DFT results

amorphous HfO2 with 6.7 OH per nm², reaction O-H* + Si2H6 → O-SiH3* + SiH4, 1.19 nm² cell; ωB97M-V//r2SCAN+rVV10 (remark: r2SCAN+rVV10 missed its lab check on barriers; one patch of a glass that a learned potential made); activation barrier (from the adsorbed state): 1.07 eV; transition-state energy (relative to the separated reactants): 0.40 eV
bare TiN(100), reaction [C4H9S]* + ZrCp(NMe2)3 → NMe2* + [C4H9S]Zr(C5H5)(NMe2)2 (ZrCp(NMe2)3 = (cyclopentadienyl)tris(dimethylamido)zirconium) at a full inhibitor layer of butanethiol (bound by BuSH → C4H9S* + ½ H2; 5.6 per nm²), less one molecule per cell,, 1.78 nm² cell; rev-vdW-DF2//r2SCAN+rVV10 (remark: not checked against measurements; from a constrained structure, not a true saddle; its electronic state is in doubt; the reference layer relaxed to a lower form); activation barrier (from the adsorbed state): 4.91 eV